[PBE+D3(BJ)] NbS2 [P-3m1]: lowest zone-center optical phonon frequency (negative if imaginary) = 235.4 cm⁻¹
[DFT (LDA)] In6AlAs7 [I-4m2]: ΔHf = -0.23 eV/atom